Calculated properties

Q: What does PET-MAD-S 1.6 (machine-learned potential) give for MgCd4S5 [R3m] (-1.2% biaxial strain in the (11-20) plane)?
A: The lowest optical phonon at the zone centre (negative if imaginary) is 27.90 cm⁻¹.

Q: What does r2SCAN meta-GGA give for SiSn [P63mc] (ε_biax = -2% in the (0001) plane)?
A: The lowest optical phonon at the zone centre (negative if imaginary) is 30.12 cm⁻¹.